Computed values

| compound | case | method | result |
|---|---|---|---|
| gaseous ScCp2(SMe) | - | PBE0-D3(BJ) | shortest Sc-C bond length (center to ligand) 2.448 angstrom; longest scandium-carbon distance from centre to ligand 2.465 angstrom; interatomic distance between the central scandium atom and the sulfur atom of the ligand 2.427 angstrom; IAO charge on the central Sc 1.21 e; Bader partial charge on the Sc centre 1.80 e |
| gaseous ScCp2Me | - | PBE0-D3(BJ) | shortest Sc-C bond length (center to ligand) 2.224 angstrom; longest scandium-carbon distance from centre to ligand 2.473 angstrom; IAO charge on the central Sc 1.34 e; Bader partial charge on the Sc centre 1.83 e |
| gaseous Sc(vinyl)Cl2⁺ | doublet, rearranged, cation of: dichloro(vinyl)scandium | ωB97X-D3(BJ) | smallest Sc–C separation 2.382 angstrom; smallest Sc–Cl separation 2.209 angstrom |
| gaseous Sc(EtCp)3 | - | PBE0-D3(BJ) | shortest Sc-C bond length (center to ligand) 2.494 angstrom; longest scandium-carbon distance from centre to ligand 2.660 angstrom; IAO charge on the central Sc 1.32 e; Bader partial charge on the Sc centre 1.82 e |
| gaseous [ScPh3]2 | - | PBE0-D3(BJ) | shortest Sc-C bond length (center to ligand) 2.193 angstrom; longest scandium-carbon distance from centre to ligand 2.634 angstrom; IAO charge on the central Sc 1.26 e; Bader partial charge on the Sc centre 1.89 e; central atom–central atom distance 3.897 angstrom |
| gaseous ScCp2Et | - | PBE0-D3(BJ) | shortest Sc-C bond length (center to ligand) 2.206 angstrom; longest scandium-carbon distance from centre to ligand 2.491 angstrom; IAO charge on the central Sc 1.24 e; Bader partial charge on the Sc centre 1.78 e |
| gaseous Sc(iPrCp)3 | - | PBE0-D3(BJ) | shortest Sc-C bond length (center to ligand) 2.483 angstrom; longest scandium-carbon distance from centre to ligand 2.675 angstrom; IAO charge on the central Sc 1.31 e; Bader partial charge on the Sc centre 1.82 e |
| gaseous ScMe2(OH)⁺ | doublet, cation of: hydroxodimethylscandium | ωB97X-D3(BJ) | shortest Sc–C bond length (central atom to ligand) 2.107 angstrom; longest centre–ligand distance r_max(Sc–C) 2.536 angstrom; Sc-O internuclear distance 1.799 angstrom; angle C-Sc-C 106 deg; smallest C–Sc–O bond angle 110 deg; max. bond angle C-Sc-O 112 deg |